Simulation summary

monoclinic Ba$_{3}$Ca$_{2}$Si$_{2}$N$_{6}$ (space group C2/c), p-type carriers by r2SCAN + SOC => Seebeck coefficient at room temperature and a carrier concentration of 1e+21 cm⁻³ 67 μV/K
orthorhombic Ba$_{3}$AlO$_{4}$ (space group Pnma) by DFT-HSE06 => theoretical electronic band gap 1.4 eV